N$_2$OSi$_2$ (space group Cmc2$_1$), Si2N2O-type (a > b > c), shear in the [001] direction on the (100) plane, remaining stresses relaxed to zero by r2SCAN -> stored elastic energy under 1.4% shear deformation 0.5 meV per atom, stored elastic energy under 3.5% shear deformation 2.9 meV per atom, stored elastic energy under 7% shear deformation 11.7 meV per atom, stored elastic energy under 10.5% shear deformation 26.3 meV per atom, stored elastic energy under 14% shear deformation 46.9 meV per atom, stored elastic energy under 17.5% shear deformation 73.6 meV per atom
N$_3$Ta$_4$ (space group I4/mmm), interstitial F diffusion, kick-out of N by F en route, slow direction, weak anisotropy by r2SCAN+rVV10 + harmonic transition-state theory on rescaled r2SCAN geometries and vibrations (remark: not checked against measurements) -> log₁₀[D(100 °C)/(m² s⁻¹)] -41.9, log₁₀[D(400 °C)/(m² s⁻¹)] -26.2, log₁₀[D(800 °C)/(m² s⁻¹)] -19.0, activation energy for diffusion from the Arrhenius slope at 400 °C 2.59 eV, common logarithm of the diffusion frequency factor D₀ in m²/s at 400 °C -6.8
the reaction SiCl4* → SiCl3* + Cl* on Co/Si-terminated CoSi(100) precovered with 3.4 CH2CHCH2 per nm², 1.17 nm² cell by optB88-vdW//rev-vdW-DF2 (remark: the same calculation in rev-vdW-DF2 missed its lab check on clean surfaces' barriers; the layer rearranges into a higher form than its reference, and a lower one may exist) -> activation energy from the adsorbed reactant 0.97 eV, transition-state energy relative to the gas-phase reactant 0.42 eV
theta-Al$_2$O$_3$, Hf–Hf defect pair (HfAl–HfAl), charge +1, spin 1/2, on the Al site with 6 O at a mean 1.93 Å and the Al site with 6 O at a mean 1.93 Å, about Cs symmetry, nucleus: O with 2 Al at 1.79 to 1.94 Å and 2 Hf at 2.15 to 2.16 Å, 2.15 Å from the atom with the most spin by HSE06 -> ¹⁷O HFC principal value A$_{ii}$ (lowest in magnitude) 5.20 MHz, intermediate-magnitude principal value of the ¹⁷O hyperfine tensor -6.32 MHz, principal component of A(¹⁷O) with the largest absolute value 8.28 MHz, core correction A$_{1c}$ to the ¹⁷O Fermi-contact hyperfine coupling 0.51 MHz
α-cristobalite SiO2(101) with 4.9 single silanols per nm², band of the bend of OH bonded to Hf and Si (the lower in wavenumber of 2 such; one mode per cell) at the reacting site before the step Hf-O-H* + AlMe3 → Hf-O-AlMe2* + CH4 (earlier: HfCl4 binds at O-H and loses Cl as HCl, then H2O replaces the grafted group's Cl with OH, releasing HCl (three times)), 1.6 nm² cell by PBEsol (remark: not checked against measurements; less sure, as it couples to atoms that were held; rough, from few k-points) -> IR intensity per cell summed over both in-plane directions 150 km/mol
gas-phase dissociative ionization e⁻ + SeH(hmds) → Se(hmds)⁺ + H + 2 e⁻, hmds: bis(trimethylsilyl)amido by ωB97M-V//ωB97X-D3(BJ) (remark: not checked against measurements; a ground state's spin is unsure) -> thermochemical threshold at 0 K 10.22 eV
initially adsorbate-free Pt(111) slab with Cl added at an areal density of 1.2 nm⁻², recoil ejection of Cl from the surface, PKA: outermost Cl with 3 Cl–Pt bonds to the surface, direction: outward normal, cell: 0.80 nm², temperature: 0 K by RPBE on r2SCAN geometries (remark: the same calculation in r2SCAN missed its lab check on differences between elements' cohesive energies) -> unrelaxed removal energy of neutral Cl (all atoms fixed) 2.40 eV
monoclinic HfO$_2$, vacancy–Sr defect pair (VO–SrHf), global-minimum configuration found for each charge state by r2SCAN (remark: not checked against measurements) -> relaxation volume of the defect with charge -1, electron chemical potential at the VBM 8.6 Å^3, relaxation volume (charge state -1, electron reservoir at the CBM) 7.7 Å^3
bixbyite O$_3$Y$_2$, Fe substitutional on Y (FeY), on Y bonded to 6 O at 2.28 Å on average, magnetization 4 μB per cell at charge -1 and 3 μB per cell at charge -2, not the lowest-energy form at charge -1 by DD-r2SCAN + one-dimensional multiphonon theory with HSE06 coupling (remark: a lower electronic state was found; a real capture probably passes through an excited state; such values missed their lab check badly, and real capture can be far faster) -> direct nonradiative multiphonon electron capture cross section at T = 300 K, initial charge state -1 1.7e-18 cm²
gas-phase dissociative ionization e⁻ + Ga(SiMe3)Cl2 → Ga(SiMe3)Cl⁺ (rearranged) + Cl + 2 e⁻ by CCSD(T)//ωB97X-D3(BJ) (remark: not checked against measurements) -> thermochemical threshold at 0 K 9.75 eV
wurtzite AlN, Zr substitutional on Al (ZrAl), 1 × 10^20 defects per cm^3, each with charge -1 and 2 unpaired electrons, no scattering by free carriers, mean over crystal directions by PBEsol (partly with r2SCAN force constants) + T-matrix and Boltzmann transport (remark: the same calculation in r2SCAN missed its lab check on dopants that give free carriers; the defect's scattering is probably a little low; leaves out scattering by the defect's spin or reorientation; from a small supercell, whose images affect the defect strongly) -> phononic thermal conductivity k$_{ph}$ at 200 K 143 W/(m K), phononic thermal conductivity k$_{ph}$ at 400 K 84.8 W/(m K), phononic thermal conductivity k$_{ph}$ at 600 K 62.8 W/(m K)
polar orthorhombic (Pca21) HfO2 with La on 6.25% of the cation sites and compensating vacancies on 1.56% of the O sites, (001) film at -2% biaxial strain, one quasi-random Hf30La2O63 cell, lowest unconstrained path found for polarization reversal in 32 formula units by r2SCAN+rVV10 -> volume per cation at the transition state 33.03 Å^3, computed band gap (at the transition state) 4.07 eV